With r2SCAN, we obtain for YMg2Pd2 in I4/mmm a volume-normalised absorption cross-section of a small spherical particle in water over 400–700 nm of 29 μm²/μm³ and a volume-normalised absorption cross-section of a small spherical particle in water over 700–1350 nm of 3.6 μm²/μm³.

With r2SCAN, we obtain for Sr2Pd3SnGe4 in P-4m2 a ρ_calc of 7.21 g/cc.

With r2SCAN, we obtain for Ca3ZrZn4 in P4/mmm a N_3d(EF) of Ca in states/(eV·Ca atom) of 0.55, a N_4d(EF) of Zr in states/(eV·Zr atom) of 0.99 and a N_3d(EF) of Zn in states/(eV·Zn atom) of 0.007.

With r2SCAN, we obtain for ScMoGe in Pnma a mean ε2 over 800–2500 nm (interband only, no Drude term) of 25.